When an ordered monolayer of the carboxylic acid C5H10O2 (R-COOH → RCOO* + ½ H2, R = butyl) on bare Co(0001) (4.76 molecules per nm², 1 per cell) is calculated with rev-vdW-DF2 (remark: this kind of calculation missed its lab check; such tilts were far too large), the tail tilt angle θ from the surface normal is 38 °.